First-principles data

tetragonal CoPt$_{4}$ [I4/m] by PBEsol+SOC -> magnetic moment per atom 0.5 μ_B/atom